Mg at the Σ13 (31-40)[0001] symmetric tilt grain boundary in hcp Ru, one solute atom per 0.83 nm² by GGA-PBEsol (remark: the same calculation in r2SCAN missed its lab check) → segregation energy from a substitutional site in bulk Ru (negative if bound) (most stable site) -1.33 eV
RuO<sub>2</sub> (P4<sub>2</sub>/mnm), one Cl atom captured by the O monovacancy, Cl next to 3 Ru and 5 O by RPBE on rescaled r2SCAN geometries (remark: not checked against measurements; run without spin, though r2SCAN would give the crystal moments) → binding energy of interstitial Cl to the vacancy (positive if they attract, without zero-point energy) 5.83 eV, binding energy of interstitial Cl to the vacancy (positive if they attract, with zero-point energy from r2SCAN) 5.83 eV
bare MgO(100), Cl atom (bonded to Si, and to Mg of the surface; Cl-Si 2.29 Å, Cl-surface Mg 2.49 Å; one of 2 alike) of intact adsorbed SiHCl3, coverage 0.71 per nm² by r2SCAN+rVV10 (remark: a bond of the surface opens) → height above the adsorbate-free surface's top heavy atom 2.6 Å
O_i at the a-SiO<sub>2</sub>/a-InGaZnO<sub>4</sub> interface (model no. 2), 1.9 Å into the amorphous SiO2 from interface 2, bonded to 1 O at charge +1, bonded to 1 In + 1 Si at charge -2, Fermi level at the VBM of amorphous InGaZnO4, against O2 molecules by r²SCAN (remark: one site in one model; not checked against measurements) → formation energy (charge +1) 0.78 eV, formation energy (charge 0) 1.19 eV
a free-standing (010) film of 6 cation layers cut from polar orthorhombic (Pca21) ZrO2, polar axis c, 2×1 cell, bare, doped with 2 Al for Zr and 1 O vacancy per 54 Å² cell, dopants in the second cation layer by one-shot HSE06 on r2SCAN+rVV10 orbitals and geometries (remark: not checked against measurements; the k-mesh can miss a band edge) → ionisation energy (face near the dopants) 8.33 eV, ionisation energy (far face) 8.77 eV, electron affinity (face near the dopants) 3.12 eV, electron affinity (far face) 3.56 eV, calculated band gap (counting any surface states) 5.21 eV
bare Rh(111), ordered monolayer of C6H6O (R-OH → RO* + ½ H2, R = phenyl), 4.6 molecules per nm², 2 per cell by BEEF-vdW on rev-vdW-DF2 geometries (remark: this kind of calculation missed its lab check; such changes were mostly too negative) → change in work function on coating -1.23 eV
monoclinic ZrO<sub>2</sub>, point defect Cr<sub>Zr</sub>, charge +2, atom: Zr with 7 O at 1.98 to 2.86 Å, 4.2 Å from the defect by HSE06 ΔSCF on r2SCAN geometries (remark: such values missed their lab check, which had only other elements; metastable, as the same atoms form a lower defect; the ground state's spin is unsure) → core-level Zr 3d binding-energy shift (relative to the perfect crystal) 0.29 eV
diamond cubic Si (Fd-3m), Sn on Si's site next to interstitial Ni, net spin 1 μB at charge +1 and 0 μB at charge 0 by DD-r2SCAN (remark: the pair isn't bound at some charges; such values missed their lab check) → relaxation energy (charge +1, from the geometry of charge 0) 0.08 eV, Huang Rhys factor (charge +1, from the geometry of charge 0) 5.1, effective phonon energy (charge +1, along the +1/0 configuration coordinate) 15 meV, relaxation energy (charge 0, from the geometry of charge +1) 0.08 eV, Huang Rhys factor (charge 0, from the geometry of charge +1) 5.2, effective phonon energy (charge 0, along the +1/0 configuration coordinate) 15 meV
4H-SiC (P6<sub>3</sub>mc), point defect S<sub>Si</sub>, 4H polytype, charge -1, spin 1/2, on the quasi-cubic site of Si, about Cs symmetry, nucleus: C with 1 S at 1.87 Å and 3 Si at 1.88 Å, 3.27 Å from the atom with the most spin by HSE (remark: rough, as it's sensitive to the k-mesh) → isotropic ¹³C hyperfine coupling a 59.9 MHz, axial ¹³C hyperfine coupling b (A∥ = a + 2b) 12.6 MHz
substitutional Sn on the Al site at the Σ3 (112)[1-10] symmetric tilt grain boundary of CsCl-type IrAl, one solute atom per 0.88 nm² by GGA-PBEsol (remark: not checked against measurements) → Rice-Wang change in the work of separation per solute atom (negative if embrittling) (solute at its most stable site on either fracture surface) -2.15 eV
HfO<sub>2</sub> (Pca2<sub>1</sub>), La<sub>Hf</sub>–C<sub>O</sub>, in its lowest form at each charge by r²SCAN (remark: not checked against measurements) → lowest principal value of the elastic dipole (positive if it expands the crystal) (charge +1, Fermi level at the valence band top) 11.9 eV, middle principal value of the elastic dipole (positive if it expands the crystal) (charge +1, Fermi level at the valence band top) 19.1 eV, highest principal value of the elastic dipole (positive if it expands the crystal) (charge +1, Fermi level at the valence band top) 37.4 eV
gaseous Ir(EtCp)(CO), name: carbonyl(ethylcyclopentadienyl)iridium by G0W0@ωB97X-D3(BJ)//ωB97X-D3(BJ) (remark: not checked against measurements; a ground state's spin is unsure) → binding energy of occupied level 7 (counted from the highest, with levels of like energy grouped) 9.4 eV, binding energy of occupied level 8 (counted from the highest, with levels of like energy grouped) 10.0 eV, binding energy of occupied level 9 (counted from the highest, with levels of like energy grouped) 10.5 eV, binding energy of occupied level 10 (counted from the highest, with levels of like energy grouped) 10.8 eV, binding energy of occupied level 11 (counted from the highest, with levels of like energy grouped) 12.6 eV, binding energy of occupied level 12 (counted from the highest, with levels of like energy grouped) 13.0 eV
(0001)-oriented GaN with −1.5% in-plane lattice strain and an otherwise H-covered surface, reaction NH3(g) + CH3* → NH2* + CH4(g) (exchange with a surface group; the molecule's H atom bonds to the surface group's C atom, and the rest of the molecule stays on the surface) at a surface Ga atom, H on three top atoms in four, a neighbouring Ga bears H, 1.02 nm² cell by ωB97M-V//r2SCAN+rVV10 (remark: not checked against measurements; includes a rearrangement after desorption) → desorption energy of the gaseous product -0.10 eV
α-cristobalite SiO<sub>2</sub>(101) surface with 4.9 single silanol groups per nm², band of the Si-O stretch of OH bonded to Si (mixed with the bend of OH bonded to Si; the lower in wavenumber of 2 such; 2 modes per cell) at the reacting site after the step O-H* + SiMe3(OEt) → O-SiMe2(OEt)* + CH4, 1.6 nm² cell by r2SCAN+rVV10 (remark: such values missed their lab check in r2SCAN+rVV10; the product may have lower forms) → harmonic wavenumber (intensity-weighted mean) 927 cm-1, harmonic wavenumber with D in place of H 903 cm-1
excess oxygen atom in a-Cu<sub>50</sub>Ta<sub>50</sub>, in one cell, at the highest saddle of the easiest endless path, with nearby atoms Ta 2.00, Ta 2.01, Ta 2.04, Ta 2.13 Å away, without zero-point energy by PBEsol on rescaled r2SCAN geometries (remark: not checked against measurements; for H in metallic glasses such barriers are mostly above the measured ones; a learned potential made the glass) → activation energy of permeation (per atom, from triplet O2 gas) -2.57 eV, activation energy of diffusion 1.37 eV
alpha-Al<sub>2</sub>O<sub>3</sub> (R-3c), Cu<sub>i</sub>–N<sub>O</sub>, charge +2, spin 1, about C1 symmetry, nucleus: Al with 5 O at 1.83 to 1.99 Å and 1 N at 2.03 Å, 3.65 Å from the atom with the most spin by DD-PBE0 on HSE06 geometries → quadrupole coupling eQVzz/h of ²⁷Al -3.70 MHz, net spin on the atom (in its Voronoi cell) 0.012 electrons